crystal, space group, method, remark, enthalpy of formation [eV/atom]
MoWTa2S8, No. 25, PBE+D3(BJ), -, -1.06
Sn4NiDy, No. 65, PBE, -, -0.35
Ga3InO6, No. 8, r²SCAN+rVV10, doubtful: it includes the strain energy of another functional's geometry, -2.01
Co2PdSi6, No. 164, PBEsol, doubtful: it includes the strain energy of another functional's geometry, -0.47